Computed values

formula & space group & theory & result \\
\hline
Zn4MnS5 & P3m1 & r2SCAN & F$_{vib}$ including zero-point energy at 298 K -6 meV atom⁻¹ \\
SbP$_5$ & Cm, monoclinic & r2SCAN+rVV10 & F$_{vib}$ including zero-point energy at 298 K 3 meV atom⁻¹ \\
Ag$_5$CuF$_8$ & I-4, tetragonal & r2SCAN & F$_{vib}$ including zero-point energy at 200 K 5 meV atom⁻¹ \\